| Crystal | System | Theory | Remark | Result |
|---|---|---|---|---|
| cleavage by HF jointly with H₃O⁺ in water of the Si-O bond linking SiH(CH₃)₂ and OSiH₃ in a cluster model of a silylated oxide or low-k film | microsolvated by 3 additional H2O, c(preassociated etchant) = 1 mol/L, direct path without an adduct | ωB97M-V/SMD//B3LYP-D4 | this method missed its lab check | gas-phase electronic contribution to the activation free energy at 25 °C 48.6 kJ mol⁻¹; continuum solvation correction ΔΔG_solv to the free-energy barrier at 25 °C -33.8 kJ mol⁻¹; ΔZPE term of the free-energy barrier ΔG‡ at 25 °C 5.4 kJ mol⁻¹; finite-temperature enthalpy correction to the Gibbs free energy barrier (without ZPVE) at 25 °C 2.0 kJ mol⁻¹; activation entropy term −TΔS‡ at 25 °C 48.5 kJ mol⁻¹ |
| reaction of aqueous HF with SiH(SiH₃)F-H (a cluster model of silicon) that breaks the Si-H bond | 3 additional explicit water molecules, 1 M etchant, associative mechanism | ωB97M-V/SMD//B3LYP-D4 | this method missed its lab check | gas-phase electronic contribution to the activation free energy at 25 °C 36.7 kJ mol⁻¹; continuum solvation correction ΔΔG_solv to the free-energy barrier at 25 °C -16.3 kJ mol⁻¹; ΔZPE term of the free-energy barrier ΔG‡ at 25 °C -6.0 kJ mol⁻¹; finite-temperature enthalpy correction to the Gibbs free energy barrier (without ZPVE) at 25 °C 2.5 kJ mol⁻¹; activation entropy term −TΔS‡ at 25 °C 41.4 kJ mol⁻¹ |
| Zn-O bond-breaking reaction between HF and Zn(OH)(H₂O)₂-OGa(OH)₂(H₂O) in water (model cluster for oxides of In, Ga, Zn or Sn, including IGZO and ITO) | pathway with the entering group first bound to the metal, at 1 M etchant with 3 more explicit waters | ωB97M-V/SMD//B3LYP-D4 | this method missed its lab check; the metal has fewer neighbors than in many solids, so may react far more easily than its film; the metal may hold too few waters; ωB97M-V's barriers on metals are below measured ones; forms with a further bridge, which can be much lower, were left out | gas-phase electronic contribution to the activation free energy at 25 °C 44.0 kJ mol⁻¹; continuum solvation correction ΔΔG_solv to the free-energy barrier at 25 °C -20.7 kJ mol⁻¹; ΔZPE term of the free-energy barrier ΔG‡ at 25 °C 4.0 kJ mol⁻¹; finite-temperature enthalpy correction to the Gibbs free energy barrier (without ZPVE) at 25 °C -2.7 kJ mol⁻¹; activation entropy term −TΔS‡ at 25 °C 6.0 kJ mol⁻¹ |
| aqueous reaction of HF with SiF₃–NHSiH₃ (a molecular model of silicon nitride) to cleave the Si–N linkage | without additional explicit water molecules, etchant 1 mol L⁻¹, associative route | ωB97M-V/SMD//B3LYP-D4 | this method missed its lab check; ωB97M-V's Si-N barriers are far below those from measured etch rates | gas-phase electronic contribution to the activation free energy at 25 °C 80.8 kJ mol⁻¹; continuum solvation correction ΔΔG_solv to the free-energy barrier at 25 °C -34.6 kJ mol⁻¹; ΔZPE term of the free-energy barrier ΔG‡ at 25 °C 5.3 kJ mol⁻¹; finite-temperature enthalpy correction to the Gibbs free energy barrier (without ZPVE) at 25 °C -3.2 kJ mol⁻¹; activation entropy term −TΔS‡ at 25 °C 34.0 kJ mol⁻¹ |
| HCl-induced splitting of SnF₃-OSn(OH)₃ (SnO₂ model cluster) at its Sn–O bond under aqueous conditions | 3 additional explicit water molecules, 1 M preassociated etchant, incoming ligand binds to the metal first | ωB97M-V/SMD//B3LYP-D4 | this method missed its lab check; the metal has fewer neighbors than in many solids, so may react far more easily than its film; the metal may hold too few waters; ωB97M-V's barriers on metals are below measured ones; forms with a further bridge, which can be much lower, were left out | gas-phase electronic contribution to the activation free energy at 25 °C 25.8 kJ mol⁻¹; continuum solvation correction ΔΔG_solv to the free-energy barrier at 25 °C 39.3 kJ mol⁻¹; ΔZPE term of the free-energy barrier ΔG‡ at 25 °C 0.2 kJ mol⁻¹; finite-temperature enthalpy correction to the Gibbs free energy barrier (without ZPVE) at 25 °C -1.8 kJ mol⁻¹; activation entropy term −TΔS‡ at 25 °C 3.6 kJ mol⁻¹ |
| oxidation reaction between H₂O₂(aq) and the silicon-carbon bond of Si(OSiH₃)(OH)₂-CH₃ (cluster representation of a low-permittivity organosilicate) | 3 extra explicit H2O, [etchant] = 1 M, multistep oxidation pathway | ωB97M-V/SMD//B3LYP-D4 | this method missed its lab check; probably too high, as this functional overestimates saddles with a long O-O bond | gas-phase electronic contribution to the activation free energy at 25 °C 55.8 kJ mol⁻¹; continuum solvation correction ΔΔG_solv to the free-energy barrier at 25 °C 51.4 kJ mol⁻¹; ΔZPE term of the free-energy barrier ΔG‡ at 25 °C 6.6 kJ mol⁻¹; finite-temperature enthalpy correction to the Gibbs free energy barrier (without ZPVE) at 25 °C -3.5 kJ mol⁻¹; activation entropy term −TΔS‡ at 25 °C 60.1 kJ mol⁻¹ |
| HF-induced splitting of Si(OH)₂F-OSi(OH)₃ (SiO₂ model cluster) at its Si–O bond under aqueous conditions | 2 additional explicit water molecules, 1 M etchant, associative mechanism | ωB97M-V/SMD//B3LYP-D4 | this method missed its lab check | gas-phase electronic contribution to the activation free energy at 25 °C -48.4 kJ mol⁻¹; continuum solvation correction ΔΔG_solv to the free-energy barrier at 25 °C 21.6 kJ mol⁻¹; ΔZPE term of the free-energy barrier ΔG‡ at 25 °C 12.2 kJ mol⁻¹; finite-temperature enthalpy correction to the Gibbs free energy barrier (without ZPVE) at 25 °C -5.7 kJ mol⁻¹; activation entropy term −TΔS‡ at 25 °C 62.4 kJ mol⁻¹ |
| Si-H bond scission in SiH(SiH₃)₂-H by OH⁻ and N(CH₃)₄⁺ in aqueous solution (model of silicon) | 1 M pre-complexed etchant, +3 explicit H2O, associative route | ωB97M-V/SMD//B3LYP-D4 | this method missed its lab check; rough, as its top isn't a saddle | gas-phase electronic contribution to the activation free energy at 25 °C 6.6 kJ mol⁻¹; continuum solvation correction ΔΔG_solv to the free-energy barrier at 25 °C 12.9 kJ mol⁻¹; ΔZPE term of the free-energy barrier ΔG‡ at 25 °C -2.2 kJ mol⁻¹; finite-temperature enthalpy correction to the Gibbs free energy barrier (without ZPVE) at 25 °C 1.5 kJ mol⁻¹ |
| F⁻-mediated splitting of SiH₂(GeH₃)-OH (SiGe model cluster) at its Si–O bond under aqueous conditions | 3 additional explicit water molecules, 1 M etchant, associative mechanism | ωB97M-V/SMD//B3LYP-D4 | this method missed its lab check; rough, as its top isn't a saddle | gas-phase electronic contribution to the activation free energy at 25 °C 1.0 kJ mol⁻¹; continuum solvation correction ΔΔG_solv to the free-energy barrier at 25 °C 27.7 kJ mol⁻¹; ΔZPE term of the free-energy barrier ΔG‡ at 25 °C 2.2 kJ mol⁻¹; finite-temperature enthalpy correction to the Gibbs free energy barrier (without ZPVE) at 25 °C -0.3 kJ mol⁻¹; activation entropy term −TΔS‡ at 25 °C 52.3 kJ mol⁻¹ |
| water-induced In–O bond scission in aqueous InF₂(H₂O)-OIn(OH)₂(H₂O) (a molecular model of In₂O₃) | hydrolysis pathway, in pure water, 3 extra water molecules treated explicitly | ωB97M-V/SMD//B3LYP-D4 | this method missed its lab check; the metal has fewer neighbors than in many solids, so may react far more easily than its film; the metal may hold too few waters; ωB97M-V's barriers on metals are below measured ones; forms with a further bridge, which can be much lower, were left out | gas-phase electronic contribution to the activation free energy at 25 °C 17.5 kJ mol⁻¹; continuum solvation correction ΔΔG_solv to the free-energy barrier at 25 °C 24.2 kJ mol⁻¹; ΔZPE term of the free-energy barrier ΔG‡ at 25 °C 0.0 kJ mol⁻¹; finite-temperature enthalpy correction to the Gibbs free energy barrier (without ZPVE) at 25 °C -4.1 kJ mol⁻¹; activation entropy term −TΔS‡ at 25 °C 7.7 kJ mol⁻¹ |
| Si–O bond rupture in Si(OH)₃-OH on reaction with HF in aqueous medium | 4 additional explicit water molecules, 1 M etchant, associative mechanism | ωB97M-V/SMD//B3LYP-D4 | this method missed its lab check | gas-phase electronic contribution to the activation free energy at 25 °C -21.6 kJ mol⁻¹; continuum solvation correction ΔΔG_solv to the free-energy barrier at 25 °C 9.5 kJ mol⁻¹; ΔZPE term of the free-energy barrier ΔG‡ at 25 °C 15.3 kJ mol⁻¹; finite-temperature enthalpy correction to the Gibbs free energy barrier (without ZPVE) at 25 °C -4.4 kJ mol⁻¹; activation entropy term −TΔS‡ at 25 °C 61.6 kJ mol⁻¹ |
| hydrolytic Si-O bond cleavage in SiH(SiH₃)₂-OH, representing silicon, by water in water | extra explicit H2O: 3, medium: pure water, mechanism: associative | ωB97M-V/SMD//B3LYP-D4 | this method missed its lab check | gas-phase electronic contribution to the activation free energy at 25 °C 36.9 kJ mol⁻¹; continuum solvation correction ΔΔG_solv to the free-energy barrier at 25 °C 0.8 kJ mol⁻¹; ΔZPE term of the free-energy barrier ΔG‡ at 25 °C 10.3 kJ mol⁻¹; finite-temperature enthalpy correction to the Gibbs free energy barrier (without ZPVE) at 25 °C -4.1 kJ mol⁻¹; activation entropy term −TΔS‡ at 25 °C 52.0 kJ mol⁻¹ |
| water-induced Si–O bond scission in aqueous SiF₃-OSi(OH)₃ (a molecular model of SiO₂) | associative path, 1 extra explicit water, pure water | ωB97M-V/SMD//B3LYP-D4 | this method missed its lab check; the vibrations don't confirm a saddle | gas-phase electronic contribution to the activation free energy at 25 °C 25.5 kJ mol⁻¹; continuum solvation correction ΔΔG_solv to the free-energy barrier at 25 °C -30.9 kJ mol⁻¹; ΔZPE term of the free-energy barrier ΔG‡ at 25 °C 10.0 kJ mol⁻¹; finite-temperature enthalpy correction to the Gibbs free energy barrier (without ZPVE) at 25 °C -6.5 kJ mol⁻¹; activation entropy term −TΔS‡ at 25 °C 51.4 kJ mol⁻¹ |
| aqueous cleavage of the Si-H bond of Si-H on the dimer of a nine-atom cage cut from Si(100) and capped with H (a cluster model of silicon) by HF with H3O⁺ | microsolvated by 3 additional H2O, c(preassociated etchant) = 1 mol/L, direct path without an adduct | ωB97M-V/SMD//B3LYP-D4 | this method missed its lab check | gas-phase electronic contribution to the activation free energy at 25 °C 106.4 kJ mol⁻¹; continuum solvation correction ΔΔG_solv to the free-energy barrier at 25 °C -24.8 kJ mol⁻¹; ΔZPE term of the free-energy barrier ΔG‡ at 25 °C 1.7 kJ mol⁻¹; finite-temperature enthalpy correction to the Gibbs free energy barrier (without ZPVE) at 25 °C 2.5 kJ mol⁻¹; activation entropy term −TΔS‡ at 25 °C 51.7 kJ mol⁻¹ |
| Mo-O bond breaking by H₂PO₄⁻(aq) in MoO₃ modeled as a MoO₂(OH)-OMoO₂OH cluster | pathway with the entering group first bound to the metal, at 1 M etchant with 3 more explicit waters | ωB97M-V/SMD//B3LYP-D4 | this method missed its lab check; the metal has fewer neighbors than in many solids, so may react far more easily than its film; the metal may hold too few waters; ωB97M-V's barriers on metals are below measured ones; forms with a further bridge, which can be much lower, were left out | gas-phase electronic contribution to the activation free energy at 25 °C 87.9 kJ mol⁻¹; continuum solvation correction ΔΔG_solv to the free-energy barrier at 25 °C -51.0 kJ mol⁻¹; ΔZPE term of the free-energy barrier ΔG‡ at 25 °C -8.2 kJ mol⁻¹; finite-temperature enthalpy correction to the Gibbs free energy barrier (without ZPVE) at 25 °C -1.6 kJ mol⁻¹; activation entropy term −TΔS‡ at 25 °C 4.5 kJ mol⁻¹ |
| the aqueous oxidation of the Si-Si bond of SiH(OSiH3)(SiH3)-SiH3 (a cluster model of silicon's native oxide) by ClO⁻ | 3 further explicit waters, etchant at 1 mol/L, one-step oxidation | ωB97M-V/SMD//B3LYP-D4 | this method missed its lab check; only the oxidant's O transfer was searched, and its Cl transfer may be much faster | gas-phase electronic contribution to the activation free energy at 25 °C -86.4 kJ mol⁻¹; continuum solvation correction ΔΔG_solv to the free-energy barrier at 25 °C 56.9 kJ mol⁻¹; ΔZPE term of the free-energy barrier ΔG‡ at 25 °C 11.3 kJ mol⁻¹; finite-temperature enthalpy correction to the Gibbs free energy barrier (without ZPVE) at 25 °C -3.2 kJ mol⁻¹; activation entropy term −TΔS‡ at 25 °C 64.4 kJ mol⁻¹ |
| aqueous cleavage of the Si-O bond of Si-OH at a corner of the cube Si8O12, whose other corners bear H (a cluster model of SiO2) by HF2⁻ | 3 additional explicit water molecules, 1 M etchant, associative mechanism | ωB97M-V/SMD//B3LYP-D4 | this method missed its lab check | gas-phase electronic contribution to the activation free energy at 25 °C -83.5 kJ mol⁻¹; continuum solvation correction ΔΔG_solv to the free-energy barrier at 25 °C 72.7 kJ mol⁻¹; ΔZPE term of the free-energy barrier ΔG‡ at 25 °C 7.8 kJ mol⁻¹; finite-temperature enthalpy correction to the Gibbs free energy barrier (without ZPVE) at 25 °C -3.0 kJ mol⁻¹; activation entropy term −TΔS‡ at 25 °C 63.6 kJ mol⁻¹ |
| Ge-Ge bond cleavage in Ge(OH)₂F-GeH₃ (a cluster model of germanium) by HF₂⁻ in aqueous solution | 3 additional explicit water molecules, 1 M etchant, associative mechanism | ωB97M-V/SMD//B3LYP-D4 | this method missed its lab check; B3LYP-D4 and ωB97M-V disagree, so the saddle may be misplaced; ωB97M-V's barriers for Ge and SiGe are far above those from measured etch rates | gas-phase electronic contribution to the activation free energy at 25 °C -0.5 kJ mol⁻¹; continuum solvation correction ΔΔG_solv to the free-energy barrier at 25 °C 69.3 kJ mol⁻¹; ΔZPE term of the free-energy barrier ΔG‡ at 25 °C 7.4 kJ mol⁻¹; finite-temperature enthalpy correction to the Gibbs free energy barrier (without ZPVE) at 25 °C -0.9 kJ mol⁻¹; activation entropy term −TΔS‡ at 25 °C 57.1 kJ mol⁻¹ |
| the aqueous cleavage of the Ga-O bond of Ga(OH)2(H2O)-OZn(OH)(H2O)2 (a cluster model of an oxide of In, Ga, Zn or Sn, such as IGZO or ITO) by oxalic acid | 3 further explicit waters, etchant at 1 mol/L, a path on which the metal first binds the new group | ωB97M-V/SMD//B3LYP-D4 | this method missed its lab check; the metal has fewer neighbors than in many solids, so may react far more easily than its film; the metal may hold too few waters; ωB97M-V's barriers on metals are below measured ones; forms with a further bridge, which can be much lower, were left out | gas-phase electronic contribution to the activation free energy at 25 °C 124.8 kJ mol⁻¹; continuum solvation correction ΔΔG_solv to the free-energy barrier at 25 °C -54.2 kJ mol⁻¹; ΔZPE term of the free-energy barrier ΔG‡ at 25 °C -12.8 kJ mol⁻¹; finite-temperature enthalpy correction to the Gibbs free energy barrier (without ZPVE) at 25 °C 3.2 kJ mol⁻¹; activation entropy term −TΔS‡ at 25 °C -7.2 kJ mol⁻¹ |
| aqueous cleavage of the Si-Ge bond of Si(OH)-Ge at a corner of a ten-atom cage cut from silicon and capped with H, as on a (111) face, with Si elsewhere (a cluster model of SiGe) by HF | 3 additional explicit water molecules, 1 M etchant, associative mechanism | ωB97M-V/SMD//B3LYP-D4 | this method missed its lab check; rough, as its top isn't a saddle; ωB97M-V's barriers for Ge and SiGe are far above those from measured etch rates | gas-phase electronic contribution to the activation free energy at 25 °C 48.2 kJ mol⁻¹; continuum solvation correction ΔΔG_solv to the free-energy barrier at 25 °C -34.6 kJ mol⁻¹; ΔZPE term of the free-energy barrier ΔG‡ at 25 °C 1.6 kJ mol⁻¹; finite-temperature enthalpy correction to the Gibbs free energy barrier (without ZPVE) at 25 °C 1.9 kJ mol⁻¹; activation entropy term −TΔS‡ at 25 °C 46.9 kJ mol⁻¹ |
| HF-induced splitting of Zn(OH)(H₂O)₂-SH (ZnS model cluster) at its Zn–S bond under aqueous conditions | pathway with the entering group first bound to the metal, at 1 M etchant with 3 more explicit waters | ωB97M-V/SMD//B3LYP-D4 | this method missed its lab check; the metal has fewer neighbors than in many solids, so may react far more easily than its film; the metal may hold too few waters; ωB97M-V's barriers on metals are below measured ones | gas-phase electronic contribution to the activation free energy at 25 °C 72.5 kJ mol⁻¹; continuum solvation correction ΔΔG_solv to the free-energy barrier at 25 °C -10.7 kJ mol⁻¹; ΔZPE term of the free-energy barrier ΔG‡ at 25 °C -0.3 kJ mol⁻¹; finite-temperature enthalpy correction to the Gibbs free energy barrier (without ZPVE) at 25 °C -3.4 kJ mol⁻¹; activation entropy term −TΔS‡ at 25 °C 8.2 kJ mol⁻¹ |
| In-N bond breaking by OH⁻(aq) in InN modeled as an In(OH)F(H₂O)-NHIn(OH)₂(H₂O) cluster | with 3 extra water molecules treated explicitly, 1 mol L⁻¹ etchant, via hydrolysis | ωB97M-V/SMD//B3LYP-D4 | this method missed its lab check; the metal has fewer neighbors than in many solids, so may react far more easily than its film; the metal may hold too few waters; ωB97M-V's barriers on metals are below measured ones; forms with a further bridge, which can be much lower, were left out | gas-phase electronic contribution to the activation free energy at 25 °C 38.4 kJ mol⁻¹; continuum solvation correction ΔΔG_solv to the free-energy barrier at 25 °C 28.3 kJ mol⁻¹; ΔZPE term of the free-energy barrier ΔG‡ at 25 °C 0.1 kJ mol⁻¹; finite-temperature enthalpy correction to the Gibbs free energy barrier (without ZPVE) at 25 °C -2.0 kJ mol⁻¹; activation entropy term −TΔS‡ at 25 °C 2.4 kJ mol⁻¹ |
| the aqueous cleavage of the Ge-Ge bond of GeH2(GeH3)-GeH3 (a cluster model of germanium) by HF2⁻ | 6 further explicit waters, etchant at 1 mol/L, direct path with no adduct | ωB97M-V/SMD//B3LYP-D4 | this method missed its lab check; rough, as its top isn't a saddle; ωB97M-V's barriers for Ge and SiGe are far above those from measured etch rates | gas-phase electronic contribution to the activation free energy at 25 °C 117.6 kJ mol⁻¹; continuum solvation correction ΔΔG_solv to the free-energy barrier at 25 °C -13.9 kJ mol⁻¹; ΔZPE term of the free-energy barrier ΔG‡ at 25 °C -1.3 kJ mol⁻¹; finite-temperature enthalpy correction to the Gibbs free energy barrier (without ZPVE) at 25 °C 2.7 kJ mol⁻¹; activation entropy term −TΔS‡ at 25 °C 48.0 kJ mol⁻¹ |
| silicon–oxygen bond rupture by HF₂⁻ together with NH₄⁺ in water for the Si(OSiH₃)(CH₃)₂–OSiH₃ cluster representing a low-k organosilicate | 1 M pre-complexed etchant, +3 explicit H2O, associative route | ωB97M-V/SMD//B3LYP-D4 | this method missed its lab check | gas-phase electronic contribution to the activation free energy at 25 °C -10.5 kJ mol⁻¹; continuum solvation correction ΔΔG_solv to the free-energy barrier at 25 °C 23.4 kJ mol⁻¹; ΔZPE term of the free-energy barrier ΔG‡ at 25 °C 8.7 kJ mol⁻¹; finite-temperature enthalpy correction to the Gibbs free energy barrier (without ZPVE) at 25 °C -2.4 kJ mol⁻¹; activation entropy term −TΔS‡ at 25 °C 58.5 kJ mol⁻¹ |
| the aqueous cleavage of the Zr-O bond of Zr(OH)3-OZr(OH)3 (a cluster model of ZrO2) by HF | 4 further explicit waters, etchant at 1 mol/L, a path on which the metal first binds the new group | ωB97M-V/SMD//B3LYP-D4 | this method missed its lab check; the metal has fewer neighbors than in many solids, so may react far more easily than its film; the metal may hold too few waters; ωB97M-V's barriers on metals are below measured ones; forms with a further bridge, which can be much lower, were left out | gas-phase electronic contribution to the activation free energy at 25 °C 99.5 kJ mol⁻¹; continuum solvation correction ΔΔG_solv to the free-energy barrier at 25 °C -33.8 kJ mol⁻¹; ΔZPE term of the free-energy barrier ΔG‡ at 25 °C -13.0 kJ mol⁻¹; finite-temperature enthalpy correction to the Gibbs free energy barrier (without ZPVE) at 25 °C -3.6 kJ mol⁻¹; activation entropy term −TΔS‡ at 25 °C 6.7 kJ mol⁻¹ |
| Si-Si bond cleavage in SiH₂(SiH₃)-SiH₃ (a cluster model of silicon) by HF₂⁻ in aqueous solution | 2 additional explicit water molecules, 1 M etchant, associative mechanism | ωB97M-V/SMD//B3LYP-D4 | this method missed its lab check | gas-phase electronic contribution to the activation free energy at 25 °C 13.2 kJ mol⁻¹; continuum solvation correction ΔΔG_solv to the free-energy barrier at 25 °C 45.6 kJ mol⁻¹; ΔZPE term of the free-energy barrier ΔG‡ at 25 °C -8.4 kJ mol⁻¹; finite-temperature enthalpy correction to the Gibbs free energy barrier (without ZPVE) at 25 °C 2.0 kJ mol⁻¹; activation entropy term −TΔS‡ at 25 °C 43.6 kJ mol⁻¹ |
| splitting of the Si–Br bond in Si(SiH₃)₃–Br (a cluster mimicking Si after halogen-based etching) by molecular water under aqueous conditions | associative path, 1 extra explicit water, pure water | ωB97M-V/SMD//B3LYP-D4 | this method missed its lab check; rough, as its top isn't a saddle | gas-phase electronic contribution to the activation free energy at 25 °C 228.7 kJ mol⁻¹; continuum solvation correction ΔΔG_solv to the free-energy barrier at 25 °C -207.2 kJ mol⁻¹; ΔZPE term of the free-energy barrier ΔG‡ at 25 °C 6.7 kJ mol⁻¹; finite-temperature enthalpy correction to the Gibbs free energy barrier (without ZPVE) at 25 °C -3.0 kJ mol⁻¹; activation entropy term −TΔS‡ at 25 °C 40.7 kJ mol⁻¹ |
| Zr-O bond breaking by OH⁻(aq) in ZrO₂ modeled as a Zr(OH)₃-OZr(OH)₃ cluster | with 3 extra water molecules treated explicitly, 1 mol L⁻¹ etchant, via hydrolysis | ωB97M-V/SMD//B3LYP-D4 | this method missed its lab check; the metal has fewer neighbors than in many solids, so may react far more easily than its film; the metal may hold too few waters; ωB97M-V's barriers on metals are below measured ones; forms with a further bridge, which can be much lower, were left out | gas-phase electronic contribution to the activation free energy at 25 °C 20.9 kJ mol⁻¹; continuum solvation correction ΔΔG_solv to the free-energy barrier at 25 °C 20.1 kJ mol⁻¹; finite-temperature enthalpy correction to the Gibbs free energy barrier (without ZPVE) at 25 °C -3.4 kJ mol⁻¹; activation entropy term −TΔS‡ at 25 °C 6.7 kJ mol⁻¹ |
| Si–Si bond breaking in SiH₃–SiH₃ by the F⁻ ion in aqueous medium, a molecular cluster model of silicon | without additional explicit water molecules, etchant 1 mol L⁻¹, associative route | ωB97M-V/SMD//B3LYP-D4 | this method missed its lab check; rough, as its top isn't a saddle; with so few waters the barrier may be far off | gas-phase electronic contribution to the activation free energy at 25 °C 44.1 kJ mol⁻¹; continuum solvation correction ΔΔG_solv to the free-energy barrier at 25 °C -6.4 kJ mol⁻¹; ΔZPE term of the free-energy barrier ΔG‡ at 25 °C -1.4 kJ mol⁻¹; finite-temperature enthalpy correction to the Gibbs free energy barrier (without ZPVE) at 25 °C 1.4 kJ mol⁻¹; activation entropy term −TΔS‡ at 25 °C -4.8 kJ mol⁻¹ |
| wet-etch reaction in which aqueous F⁻ breaks the Si-Si bond of silicon modeled as a Si(SiH₃)F₂-SiH₃ cluster | 4 additional explicit water molecules, 1 M etchant, associative mechanism | ωB97M-V/SMD//B3LYP-D4 | this method missed its lab check | gas-phase electronic contribution to the activation free energy at 25 °C 126.7 kJ mol⁻¹; continuum solvation correction ΔΔG_solv to the free-energy barrier at 25 °C -42.6 kJ mol⁻¹; ΔZPE term of the free-energy barrier ΔG‡ at 25 °C -23.2 kJ mol⁻¹; finite-temperature enthalpy correction to the Gibbs free energy barrier (without ZPVE) at 25 °C -1.7 kJ mol⁻¹; activation entropy term −TΔS‡ at 25 °C 2.3 kJ mol⁻¹ |
| wet-etch step in which HF₂⁻, with NH₄⁺ present, breaks the Si-Si bond of Si(OH)₂-Si on an edge of a ten-atom silicon cluster terminated by H (cluster model of the (100) Si face), in aqueous solution | 1 M pre-complexed etchant, +3 explicit H2O, associative route | ωB97M-V/SMD//B3LYP-D4 | this method missed its lab check | gas-phase electronic contribution to the activation free energy at 25 °C -7.4 kJ mol⁻¹; continuum solvation correction ΔΔG_solv to the free-energy barrier at 25 °C -14.3 kJ mol⁻¹; ΔZPE term of the free-energy barrier ΔG‡ at 25 °C 11.2 kJ mol⁻¹; finite-temperature enthalpy correction to the Gibbs free energy barrier (without ZPVE) at 25 °C -2.0 kJ mol⁻¹; activation entropy term −TΔS‡ at 25 °C 60.9 kJ mol⁻¹ |
| the aqueous cleavage of the Al-N bond of AlCl2(H2O)-NHAl(OH)2(H2O) (a cluster model of AlN) by H3PO4 | 3 further explicit waters, etchant at 1 mol/L, a path on which the metal first binds the new group | ωB97M-V/SMD//B3LYP-D4 | this method missed its lab check; the metal has fewer neighbors than in many solids, so may react far more easily than its film; the metal may hold too few waters; ωB97M-V's barriers on metals are below measured ones; forms with a further bridge, which can be much lower, were left out | gas-phase electronic contribution to the activation free energy at 25 °C 169.8 kJ mol⁻¹; continuum solvation correction ΔΔG_solv to the free-energy barrier at 25 °C -97.3 kJ mol⁻¹; ΔZPE term of the free-energy barrier ΔG‡ at 25 °C -8.6 kJ mol⁻¹; finite-temperature enthalpy correction to the Gibbs free energy barrier (without ZPVE) at 25 °C 1.3 kJ mol⁻¹; activation entropy term −TΔS‡ at 25 °C -6.2 kJ mol⁻¹ |